Calculated properties

Q: What does DFT-PBEsol give for H4N4TiZr3 in I4mm, #107 (remark: doubtful: the cell and its end members may not have kept one structure)?
A: The ZrNH–TiNH mixing energy (P4/nmm endmembers as reference) is 14.15 meV atom⁻¹.